First-principles data

TiN in Fm-3m, Cl adatom on the (100) surface, (501) vicinal without reconstruction, 10.5 Å wide terraces separated by steps running along [010], Cl–Cl spacing 8.4 Å parallel to the steps by r2SCAN+rVV10 on rescaled PBEsol geometries (remark: this method missed its lab check) → energetic preference for the best step site over the best terrace site (positive for accumulation at steps) 0.92 eV, change in step energy per unit length on moving Cl from the terrace to the step -109 meV/Å, log10 of the step-to-terrace site occupancy ratio (most stable site of each, dilute Boltzmann estimate at 25 °C) 15.5, log10 of the step-to-terrace site occupancy ratio (most stable site of each, dilute Boltzmann estimate at 200 °C) 9.8, log10 of the step-to-terrace site occupancy ratio (most stable site of each, dilute Boltzmann estimate at 400 °C) 6.9